{"compound": "Ti3HfC2N2", "space_group": "Pm", "system": "substitutional Nb impurity at the Ti site (site 3 of 3), sublattice concentration 1/12", "method": "r2SCAN", "density of states within about 0.4 eV of the Fermi level [states/eV per atom]": 0.308}
{"compound": "ordered Hf0.5Ti0.5Te2", "space_group": "P-3m1", "system": "neutral O interstitial, 24 atoms/cell", "method": "r²SCAN+rVV10", "density of states within about 0.4 eV of the Fermi level [states/eV per atom]": 0.309}
{"compound": "Ni2PdCoFe6", "space_group": "P4mm", "system": "substitutional Ga impurity at the Fe site (site 6 of 6), Ga doping level: 16.7%", "method": "PBEsol", "density of states within about 0.4 eV of the Fermi level [states/eV per atom]": 0.890, "spin polarisation near the Fermi level [%]": -34.44, "net spin moment of the cell [μB]": 15.07, "largest spin moment on one atom [μB]": 2.716}
{"compound": "ordered CdS0.5Se0.5", "space_group": "R-3m", "method": "PW91", "density of states within about 0.4 eV of the Fermi level [states/eV per atom]": 0.119}
{"compound": "Al2GaLa2As", "space_group": "Imm2", "method": "r2SCAN", "density of states within about 0.4 eV of the Fermi level [states/eV per atom]": 0.300}
{"compound": "Al3Cu2", "space_group": "P-3m1", "system": "substitutional In impurity at the Cu site, sublattice concentration 1/12", "method": "PBEsol", "density of states within about 0.4 eV of the Fermi level [states/eV per atom]": 0.306}
{"compound": "Pt2SrBaAs2", "space_group": "P-3m1", "system": "neutral Pt vacancy, 24 atoms/cell", "method": "PBEsol", "remark": "doubtful", "density of states within about 0.4 eV of the Fermi level [states/eV per atom]": 0.520}
{"compound": "Pb4C3Ge", "space_group": "P-4m2", "method": "r2SCAN", "remark": "doubtful: the average over energy may be far from the value at the Fermi level itself, and can even change the other way", "density of states within about 0.4 eV of the Fermi level [states/eV per atom]": 0.206}
{"compound": "W3NbS8", "space_group": "Pmm2", "method": "LDA", "density of states within about 0.4 eV of the Fermi level [states/eV per atom]": 0.228}
{"compound": "Sn5C3", "space_group": "P-43m", "system": "substitutional Bi impurity at the Sn site (4-fold site), sublattice concentration 1/20", "method": "PBE", "density of states within about 0.4 eV of the Fermi level [states/eV per atom]": 0.256}
{"compound": "CoS2", "space_group": "Pa-3", "method": "r2SCAN", "density of states within about 0.4 eV of the Fermi level [states/eV per atom]": 0.334, "spin polarisation near the Fermi level [%]": 91.16, "largest spin moment on one atom [μB]": 0.940, "expt.": "ordered moment 0.9 μB (pyrite type, for Co, neutron diffraction and NMR)"}
{"compound": "MoTa3Se8", "space_group": "P1", "system": "neutral Ta vacancy (site 3 of 3), 24 atoms/cell", "method": "optB88-vdW", "density of states within about 0.4 eV of the Fermi level [states/eV per atom]": 0.495}
{"compound": "Pt3Zr2S3Se7", "space_group": "P3m1", "system": "substitutional As impurity at the Se site (site 7 of 7), As doping level: 14.3%", "method": "PBE+D3(BJ)", "density of states within about 0.4 eV of the Fermi level [states/eV per atom]": 0.251}
{"compound": "Pt4ScCa", "space_group": "F-43m", "system": "neutral Ca on the Sc site, 24 atoms/cell", "method": "SCAN", "density of states within about 0.4 eV of the Fermi level [states/eV per atom]": 0.633}
{"compound": "SeS3", "space_group": "Cmc21", "method": "PBE+D3(BJ)", "density of states within about 0.4 eV of the Fermi level [states/eV per atom]": 0.445}
{"compound": "Mo3TaS8", "space_group": "P-6m2", "method": "TPSS", "remark": "doubtful", "density of states within about 0.4 eV of the Fermi level [states/eV per atom]": 0.171}
{"compound": "MnP-type PdSi", "space_group": "Pnma", "system": "Ga substituting for Si, 6.25% Ga", "method": "PBE", "density of states within about 0.4 eV of the Fermi level [states/eV per atom]": 0.273}
{"compound": "CrNbW2N4", "space_group": "P3m1", "system": "substitutional S impurity at the N site (site 6 of 8), S doping level: 4.17%", "method": "r²SCAN+rVV10", "density of states within about 0.4 eV of the Fermi level [states/eV per atom]": 0.446}
{"compound": "W2VNb", "space_group": "P2/m", "system": "substitutional Re impurity at the W site (next to 4 V and 4 W), Re doping level: 6.25%", "method": "PBEsol", "density of states within about 0.4 eV of the Fermi level [states/eV per atom]": 0.731}
{"compound": "Pt3NiSi4", "space_group": "Pmc21", "method": "PBE", "density of states within about 0.4 eV of the Fermi level [states/eV per atom]": 0.279}
{"compound": "WIrO4", "space_group": "Cmmm", "method": "TPSS", "density of states within about 0.4 eV of the Fermi level [states/eV per atom]": 0.290}
{"compound": "VMoSe4", "space_group": "P-6m2", "method": "r²SCAN+rVV10", "density of states within about 0.4 eV of the Fermi level [states/eV per atom]": 0.157, "spin polarisation near the Fermi level [%]": -23.05, "largest spin moment on one atom [μB]": 1.083}
{"compound": "NbMoSe4", "space_group": "P-6m2", "system": "neutral O interstitial, 24-atom cell", "method": "PBE+D3(BJ)", "density of states within about 0.4 eV of the Fermi level [states/eV per atom]": 0.252}
{"compound": "Mg3FeB8", "space_group": "Cmmm", "system": "Mn substituting for Mg (site 2 of 2), 1 in 6", "method": "PBE", "density of states within about 0.4 eV of the Fermi level [states/eV per atom]": 0.319, "spin polarisation near the Fermi level [%]": -2.11, "net spin moment of the cell [μB]": 6.008, "largest spin moment on one atom [μB]": 2.412}